Simulation summary

We ran DFT (r2SCAN) on LaCeNi₂O₆ (R32) (remark: doubtful: the average over energy may be far from the value at the Fermi level itself, and can even change the other way) and found that its density of states N(E) averaged over approximately EF ± 0.4 eV is 1.422 states/eV per atom.

We ran SevenNet-0+D3(BJ) (machine-learned potential) on Ga4Se3S (P63mc) (+1.2% biaxial strain in the (0001) plane) and found that its softest optical mode frequency at q = 0 (negative if unstable) is 11.25 1/cm.